Crystal & Space group & System & Functional & Remark & Surface energy [J/m²] & experimental value \\
\hline
GaAlO$_3$(11$\bar{2}$0) slab & R3c, rhombohedral & 7.4-Å-thick slab & MACE-MPA-0 (machine-learned potential) & - & 1.54 & - \\
B20 MnSi & P213 & (001) surface, 4.5 Å film & LDA & doubtful: it includes the strain energy of another functional's geometry & 2.46 & - \\
Fe & Fm-3m & (001) surface, 18.7 Å film & LDA & doubtful & 3.99 & Fe (δ, Im-3m): mean surface energy 1.91 J/m² (at melting point, in argon, zero creep) \\
La$_3$Pb$_7$(010) slab & Cmmm, orthorhombic & 13.0-Å-thick slab & PET-OMat-S (machine-learned potential) & - & 0.50 & - \\
beta-brass (CuZn) & Pm$\bar{3}$m, cubic & (110)-oriented surface, 10.3-Å-thick slab & PBE+D3 & doubtful: it includes the strain energy of another functional's geometry & 1.80 & - \\
TlInS$_2$-II(11$\bar{2}$0) slab & - & 3.8-Å-thick slab & PET-MAD-S 1.6 (machine-learned potential) & - & 0.21 & - \\
Pd2GeSi & P21/m & (010) surface, 5.2 Å film & PBE & doubtful: it includes the strain energy of another functional's geometry & 1.26 & - \\
CuGaSSe(010) slab & Cc, monoclinic & 3.8-Å-thick slab & PBEsol & - & 0.38 & - \\